First-principles data

gas-phase dissociation ScMe3 → ScMe2 + CH3 | r2SCAN-D4//ωB97X-D3(BJ) (remark: not checked against measurements) | bond dissociation energy at 0 K: 2.67 eV
the aqueous equilibrium [Cd(H2O)7]²⁺ ⇌ [Cd(OH)(H2O)5]⁺ + H2O + H⁺ | DLPNO-CCSD(T)/CBS//B3LYP-D4 plus ωB97M-V/SMD solvation with no outer waters and a literature proton hydration energy (remark: the same calculation in ωB97M-V/SMD missed its lab check; the method's mean absolute error on like measurements is 4.4 log units) | pKa at 25 °C: 8.3
gaseous iPr-fmd, name: the neutral radical of the N,N'-diisopropylformamidinato ligand | ωB97X-D3(BJ) | zero-point energy: 5.839 eV
amorphous Si4O5N2, reaction Si-N + H2O → Si-OH + H-N of one molecule with one Si-N bond, mean over 3 typical bonds | rev-vdW-DF2 on r2SCAN+rVV10 geometries (remark: barely checked against measurements; a learned potential made the glass; probably about 0.2 eV too low, to judge by coupled cluster on molecules; at some sites the attacked bond doesn't fully break; at some sites a higher saddle may lie on the way) | transition-state energy (relative to the free gas and the empty glass): 1.41 eV
gallium arsenide GaAs (F-43m), ordered alloy with aluminum at a site fraction x = 1/4 on the gallium sublattice, neutral Ga3AlAs4 supercell, space group P-43m, uniaxial tension along [111], all other stress components relaxed | PBEsol | true tensile stress (at 15% tensile strain): 13.0 GPa | true tensile stress (at 16% tensile strain): 13.0 GPa | true tensile stress (at 17.5% tensile strain): 12.9 GPa | true tensile stress (at 20% tensile strain): 11.3 GPa
fcc Cu(111) / ~5 Å melt-quenched TiN / fcc Cu(111) junction, lowest-energy sample out of 3 small ones, listed bottom-up, close-packed directions aligned, the two leads aligned | RPBE (remark: the same calculation in r2SCAN missed its lab check; a learned potential made the glass; the film has reacted with the leads) | rigid work of separation (at the weakest rigid cut): 1.11 J/m² | relaxed work of separation (at the weakest rigid cut): 0.62 J/m² | rigid work of separation (between the lower Cu and the TiN): 2.03 J/m² | rigid work of separation (between the TiN and the upper Cu): 1.11 J/m²
reaction of WO2Cl2 with CH3OH to form WO2(CH3O)Cl and HCl in the gas phase | transition-state theory with Eckart tunneling on ωB97M-V//ωB97X-D3(BJ) (remark: this method missed its lab check on rates) | log10 of the reaction probability per collision (100 °C, high-pressure limit): -7.9 | log10 of the reaction probability per collision (200 °C, high-pressure limit): -7.3 | log10 of the reaction probability per collision (300 °C, high-pressure limit): -6.9 | log10 of the reaction probability per collision (400 °C, high-pressure limit): -6.6
dissociative (e,2e) ionization of gas-phase Mo(CO)4(N2) to N2⁺ and neutral Mo(CO)4 | PBE0-D3(BJ)//ωB97X-D3(BJ) (remark: not checked against measurements) | thermochemical threshold energy at 0 K: 16.61 eV
OH-covered a-SiO2 with 4.1 OH nm⁻², reaction O-H* + (O)2TaCl3* → (O)3TaCl2* + HCl (later ligand exchange; following O-H* + TaCl5 → O-TaCl4* + HCl and then O-H* + O-TaCl4* → (O)2TaCl3* + HCl; the grafted Ta is bonded to two O of the surface), 1.45 nm² supercell | HSE06-D3(BJ)//r2SCAN+rVV10 (remark: not checked against measurements; may be largely strain; one patch of a glass that a learned potential made) | reaction energy (to the separated products): 0.93 eV | reaction energy (to the adsorbed products, before desorption): 0.64 eV | desorption energy of the gaseous product: 0.29 eV
amorphous-phase InGaZnO4, O atom (bonded to 2 Ga and 1 Zn; 3.56 Å from the defect) at interstitial H (charge -1; as H on metal; nearest metals Ga at 1.7 Å, Zn at 1.8 Å, Ga at 2.9 Å, Zn at 2.9 Å and Ga at 3.2 Å) | r2SCAN (remark: not checked against measurements; a learned potential made the glass; usually not the lowest form at this charge; without the cell's charged background, about 0.2 eV higher per unit of positive charge; with the core hole its sign may differ) | initial-state O 1s binding-energy shift (relative to its element's mean in the defect-free film): -0.31 eV | initial-state O 1s binding-energy shift (relative to the same atom without the defect): -0.09 eV
bare W(110), 1,3-dimethylimidazol-2-ylidene adsorbed, 1.13 nm² cell | transition-state theory on rev-vdW-DF2//r2SCAN+rVV10 (remark: this method missed its lab check on desorption) | Arrhenius activation energy of molecular desorption (250 °C): 3.60 eV | log10 of the rate constant of molecular desorption in s⁻¹ (150 °C): -23.5 | log10 of the rate constant of molecular desorption in s⁻¹ (250 °C): -15.3 | log10 of the rate constant of molecular desorption in s⁻¹ (350 °C): -9.8 | log10 of the rate constant of molecular desorption in s⁻¹ (450 °C): -5.8
AuAl2 intermetallic (Fm-3m), V_Al–O complex, O coordinated by 3 Al, one Au displaced from its lattice site onto the Al sublattice, vacancy formation energy included, O from H2O releasing H2, elemental Al reference | RPBE on rescaled r2SCAN geometries (remark: not checked against measurements) | solution energy (without zero-point energy): 1.58 eV | solution energy (with zero-point energy from r2SCAN): 1.36 eV
m-ZrO2, Cl_O-V_O, charge -2, spin 1/2, on the O site with 4 Zr at a mean 2.21 Å and the O site with 3 Zr at a mean 2.09 Å, about C1 symmetry, nucleus: Zr with 7 O at 2.06 to 2.25 Å, 3.44 Å from the atom with the most spin | DD-PBE0 on HSE06 geometries (remark: hardly checked against measurements for such a metal; much of the isotropic part may be the PAW potential's error; the isotropic part is numerically unsure by about 3 MHz; the orbital term is left out, and may be large; the isotropic part lacks core polarization) | isotropic ⁹¹Zr hyperfine coupling a: -5.79 MHz
diamond (C), B_C-H_i, charge 0, atom: C with 1 B at 1.53 Å and 3 C at 1.53 Å, 1.5 Å from the defect | HSE06 ΔSCF on r2SCAN geometries (remark: such values missed their lab check) | core-level C 1s binding-energy shift (relative to the perfect crystal): -1.00 eV
reaction ring-C6* → chain-C6* on Si-terminated IrSi(011) (axes b < a < c), chain-C6: a chain of bare carbon atoms, ring-C6: a ring of bare carbon atoms | rev-vdW-DF2 (remark: not checked against measurements) | reaction energy (each species adsorbed separately): 0.02 eV
antipolar orthorhombic (Pbca) Hf0.5Zr0.5O2, clamped to the polar phase's (001) plane at -1% biaxial strain, in its own lowest orientation, one quasi-random Hf16Zr16O64 cell | r2SCAN+rVV10 | mean Bader charge of Hf: 2.73 e | mean Bader charge of Zr: 2.69 e | mean Bader charge of O: -1.35 e
single-layer MoSe2 capped with one MoSSe layer (Se-Mo-S, S outermost) in AbA-CbC stacking order, sites labeled bottom to top, uppercase for anions and lowercase for cations, strained to the same lattice parameter | rev-vdW-DF2 (remark: not checked against measurements; sensitive to the choice of valence shells) | energy relative to AbA BaB stacking: 26.45 meV per unit cell | interlayer spacing between the facing atomic planes: 3.296 Å
OH-functionalized 4H-SiC(0001) with one group per top-layer Si atom, band of the O-H stretch of hydrogen-bonded OH bonded to Si (12 modes per cell), 1.0 nm² surface cell | rev-vdW-DF2 (remark: an idealized termination) | harmonic wavenumber (intensity-weighted mean): 3487 cm-1
ZnO (P63mc) with Hf on 2.08% of the Zn sites (8.8×10²⁰ cm⁻³), periodic array of neutral dopants, at the undoped r2SCAN lattice, no spin-orbit coupling | TASK on r2SCAN geometries (remark: the same calculation in HSE06 missed its lab check) | computed change in the band gap on doping (between the host-like band edges): -0.095 eV
AlH3 + PH3 dissociation channel of the isolated AlH3(PH3) molecule | B2GP-PLYP-D3(BJ)//ωB97X-D3(BJ) (remark: not checked against measurements) | bond dissociation energy at 0 K: 0.58 eV
gaseous GeMe3(OH), name: hydroxytrimethylgermane | PBE0-D3(BJ)//ωB97X-D3(BJ) (remark: not checked against measurements) | vertical ionization energy: 9.64 eV | adiabatic ionization energy: 9.01 eV
amorphous Si3N4 with 4.3×10¹⁴ cm⁻² NH2 and 4.3×10¹⁴ cm⁻² NH, reaction [C5HF6O2]* + RuO4 → [C5HF6O2]O2RuO2* at a full inhibitor layer of hexafluoroacetylacetone (enol) (bound by Hhfac + NH2* → C5HO2F6* + NH3; 1.7 per nm²), less one molecule per cell,, surface cell area 1.16 nm² | r2SCAN+rVV10 (remark: not checked against measurements; its edge-sharing tetrahedra may be unusually reactive; one patch of a glass that a learned potential made; the slab has a lower form) | transition-state energy (relative to the separated reactants): -0.08 eV | activation barrier (from the adsorbed state): 0.71 eV | reaction energy (from the separated reactants to the adsorbed products): -1.50 eV
amorphous Al2O3 with one added Ir atom, defect charge +3, E_F at mid-gap, mean over cells (lowest-energy site in each) | PBEsol on r2SCAN geometries (remark: not checked against measurements; a learned potential made the glass; the glass settled further in some cells) | solution energy (against bulk Ir): 5.75 eV | solution energy (against a free Ir atom): -2.62 eV
reaction CN* → C* + N* on Ni-terminated δ-Ni2Si(100) (axes b < a < c) | RPBE//rev-vdW-DF2 (remark: the surface itself rearranges; a much lower path may exist) | activation barrier from the adsorbed reactant: 3.05 eV